Calculated properties

Task: estimate the RPBE on r2SCAN geometries result for interstitial C atom at a coherent twin interface on the (10-12) plane of Ru [P63/mmc, hexagonal] (remark: not checked against measurements).
Answer: segregation energy at the lowest-energy site in the fault (negative = bound) -0.740 eV

Task: estimate the HSE06 on r2SCAN geometries result for lead occupying the silicon site at a single Shockley fault with (4,2) stacking on the (0001) plane of SiC [P63mc, hexagonal] (6H polytype, Zhdanov notation read towards the Si face, charge state 0) (remark: not checked against measurements).
Answer: E_seg at the site nearest the fault plane, negative for binding 0.053 eV and segregation energy at the lowest-energy site near the fault (negative = bound) 0.000 eV

Task: estimate the PBEsol on r2SCAN geometries result for Os substituting for Cu at the unstable stacking fault for 1/6[11-2] slip on (111) in Cu [Fm-3m, cubic] (remark: not checked against measurements).
Answer: E_seg at the site nearest the fault plane, negative for binding 0.028 eV and segregation energy at the lowest-energy site near the fault (negative = bound) -0.010 eV

Q: What does RPBE on rescaled rev-vdW-DF2 geometries give for one Hf atom filling a single Co vacancy 0.1 Å beneath the Co/Si-terminated (100) facet of CoSi (remark: the same calculation in rev-vdW-DF2 missed its lab check on pure metals)?
A: The segregation energy relative to the equivalent site 4.3 Å below the surface (negative if this site is favored) is -1.84 eV.